HSE predicts that the neutral H interstitial in Al4N3P (Cmc21, no. 36) (48 atoms per supercell) has a largest shift of a host atom of 0.117 Å.